DFT results

* cubic BaGd2O4 (111) in No. 227, a half layer of Gd termination above Ba, from the bulk band edges: HSE06 electron affinity -1.87 eV
* orthorhombic HgSe2Zn (010) in No. 33, Se termination above HgZn, from the bulk band edges: HSE06 electron affinity 4.85 eV